Computed values

At the SCAN level, KCdCO3H (space group P-6m2) shows a cell volume per atom of 13.2 Å³ per atom.
According to SevenNet-l3i5 (machine-learned potential), Zr2Pt6B (space group Fm-3m) has a cell volume per atom of 15.9 Å³ per atom.